Simulation summary

Formula & Symmetry & Case & Method & Remark & Result \\
\hline
NbMo4Si & Amm2 & - & HISS & - & D(E) averaged from about 0.4 eV below to about 0.4 eV above E$_{F}$ 0.538 states/eV per atom; highest zone-center phonon frequency of the computed cell 337.1 cm⁻¹; mixing energy relative to Nb$_{5}$Si and Mo$_{5}$Si in the Cmmm structure -33.12 meV atom⁻¹ \\
Si$_{6}$GeCSn$_{4}$ & #5 & (001) in-plane biaxial strain of +1.2% & r²SCAN & - & D(E) averaged from about 0.4 eV below to about 0.4 eV above E$_{F}$ 0.105 states/eV per atom; energy difference ΔE with respect to the unstrained lattice 2.664 meV atom⁻¹; mean in-plane normal stress in the tension-positive convention 1.547 GPa \\
YLu$_{3}$Zr$_{2}$P$_{6}$ & #38 & (010) in-plane biaxial strain of -1.5% & r²SCAN & - & D(E) averaged from about 0.4 eV below to about 0.4 eV above E$_{F}$ 0.247 states/eV per atom; energy difference ΔE with respect to the unstrained lattice 8.514 meV atom⁻¹; mean in-plane normal stress in the tension-positive convention -4.704 GPa \\
SrCa$_{3}$Ag$_{6}$In$_{2}$ & #160 & - & N12 & - & D(E) averaged from about 0.4 eV below to about 0.4 eV above E$_{F}$ 0.506 states/eV per atom \\
Pd$_{9}$Al$_{2}$In & #71 & - & GGA-PBEsol & - & D(E) averaged from about 0.4 eV below to about 0.4 eV above E$_{F}$ 0.579 states/eV per atom; G$_{H}$ 50.24 GPa; E$_{Hill}$ 138.1 GPa; highest zone-center phonon frequency of the computed cell 239.4 cm⁻¹; ν$_{VRH}$ 0.375; longitudinal sound velocity v$_{l}$ (polycrystalline) 4.873 km s⁻¹ \\
ZrCrGe & #139 & - & r2SCAN+rVV10 & doubtful: the cells may be in different spin or electronic states, so their differences needn't come from the stated change & D(E) averaged from about 0.4 eV below to about 0.4 eV above E$_{F}$ 0.574 states/eV per atom \\
NbWMo$_{2}$Si$_{8}$ & #123 & - & HSE & - & D(E) averaged from about 0.4 eV below to about 0.4 eV above E$_{F}$ 0.151 states/eV per atom; G$_{H}$ 189.4 GPa; E$_{Hill}$ 441.7 GPa; C$_{11}$ 390.6 GPa; C$_{12}$ 142.7 GPa; C$_{13}$ 100.4 GPa \\
Ba2SrMnReO8 & R3m & - & optB88-vdW & - & D(E) averaged from about 0.4 eV below to about 0.4 eV above E$_{F}$ 0.433 states/eV per atom; spin polarization P close to the Fermi level 71.21 %; maximum atom-resolved spin moment 1.980 μB \\
Ga2Al4N3As3 & Cm & +1.6% uniaxial strain along [100] & DFT-LDA & - & D(E) averaged from about 0.4 eV below to about 0.4 eV above E$_{F}$ 0.104 states/eV per atom; energy difference ΔE with respect to the unstrained lattice 1.330 meV atom⁻¹; axial stress under uniaxial loading (tensile positive) 1.512 GPa \\
Sn3Pb5 & P-43m & - & SG4 & - & D(E) averaged from about 0.4 eV below to about 0.4 eV above E$_{F}$ 0.229 states/eV per atom; highest zone-center phonon frequency of the computed cell 141.6 cm⁻¹; enthalpy of mixing ΔH$_{mix}$ with respect to pure Fd$\bar{3}$m tin and Fd$\bar{3}$m lead 27.42 meV atom⁻¹ \\
VMn$_{2}$Zn & #123 & - & GGA-PBEsol & doubtful & D(E) averaged from about 0.4 eV below to about 0.4 eV above E$_{F}$ 0.606 states/eV per atom; spin polarization P close to the Fermi level -42.83 %; maximum atom-resolved spin moment 1.882 μB \\
Ca$_{4}$Cu$_{4}$SbAs$_{3}$ & #107 & pressurized to 10 GPa & r²SCAN & - & D(E) averaged from about 0.4 eV below to about 0.4 eV above E$_{F}$ 0.097 states/eV per atom \\
gamma′-Ni$_{3}$Ga & - & - & DFT-LDA & - & D(E) averaged from about 0.4 eV below to about 0.4 eV above E$_{F}$ 1.109 states/eV per atom; spin polarization P close to the Fermi level -21.61 %; maximum atom-resolved spin moment 0.236 μB \\
Hf$_{4}$RhAg & #123 & - & DFT-LDA & - & D(E) averaged from about 0.4 eV below to about 0.4 eV above E$_{F}$ 0.580 states/eV per atom \\
Ag3SF2 & C2/m & - & r2SCAN-L & - & D(E) averaged from about 0.4 eV below to about 0.4 eV above E$_{F}$ 0.305 states/eV per atom \\
Cu$_{3}$Co & #221 & - & r2SCAN+rVV10 & - & D(E) averaged from about 0.4 eV below to about 0.4 eV above E$_{F}$ 0.474 states/eV per atom; spin polarization P close to the Fermi level -40.97 %; maximum atom-resolved spin moment 1.798 μB \\
TiVC2 & P4/mmm & - & DFT-LDA & - & D(E) averaged from about 0.4 eV below to about 0.4 eV above E$_{F}$ 0.401 states/eV per atom; mixing energy relative to TiC and VC in the Fm$\bar{3}$m structure 11.34 meV atom⁻¹ \\
Ta$_{4}$Au & #69 & - & BEEF-vdW & - & D(E) averaged from about 0.4 eV below to about 0.4 eV above E$_{F}$ 0.959 states/eV per atom \\
La$_{2}$Zr$_{2}$BiPb & #74 & - & HSE & - & D(E) averaged from about 0.4 eV below to about 0.4 eV above E$_{F}$ 0.793 states/eV per atom; mixing energy relative to LaZrBi and LaZrPb in the P4/nmm structure -5.267 meV atom⁻¹ \\
Ta$_{3}$P$_{5}$ & #63 & - & r2SCAN+SOC & - & D(E) averaged from about 0.4 eV below to about 0.4 eV above E$_{F}$ 0.503 states/eV per atom \\
Ca$_{2}$CuPt$_{3}$ & #166 & - & HSE & - & D(E) averaged from about 0.4 eV below to about 0.4 eV above E$_{F}$ 0.384 states/eV per atom \\
Sc$_{6}$InGa$_{2}$S$_{3}$ & #12 & - & DFT-LDA & - & D(E) averaged from about 0.4 eV below to about 0.4 eV above E$_{F}$ 0.471 states/eV per atom \\
Sr$_{2}$CoIrIn$_{4}$ & #38 & - & rev-vdW-DF2 & - & D(E) averaged from about 0.4 eV below to about 0.4 eV above E$_{F}$ 0.739 states/eV per atom \\
MnFe$_{2}$Sn$_{3}$ & #65 & - & HSE & - & D(E) averaged from about 0.4 eV below to about 0.4 eV above E$_{F}$ 0.324 states/eV per atom; spin polarization P close to the Fermi level 0.18 %; maximum atom-resolved spin moment 3.917 μB \\